crystal	space group	system	functional	remark	result
m-HfO₂	-	(Al(Hf)–Sc(Hf)) defect complex, charge -1, spin 1/2, about C1 symmetry, nucleus: Hf with 7 O at 2.03 to 2.29 Å, 2.12 Å from the atom with the most spin	r2SCAN on HSE06 geometries	this charge is never the stable one	atomic spin population (Voronoi partitioning) -0.015 electrons
4H-SiC	P63mc	Ga on Si's site next to S on C's site, 4H polytype, charge 0, spin 1/2, on the hexagonal site of C and the hexagonal site of Si, about C1 symmetry, nucleus: Si with 3 C at 1.84 Å and 1 S at 2.17 Å, 3.62 Å from the atom with the most spin	HSE06	may not be the lowest state of this charge; the cell is far too small for this state; sensitive to the k-mesh	atomic spin population (Voronoi partitioning) 0.074 electrons; atomic s spin population ρs (PAW sphere) 0.002 electrons; Np↑ − Np↓ in the atom's PAW sphere 0.023 electrons; integrated d spin density inside the atomic PAW sphere 0.006 electrons